Computed values

Q: What does PBEsol give for ilmenite CdSnO3 (-1.5% uniaxial strain along [11-20]) (remark: doubtful)?
A: The ε_∞ (isotropic average) is 4.968 and the directionally averaged long-wavelength refractive index is 2.229.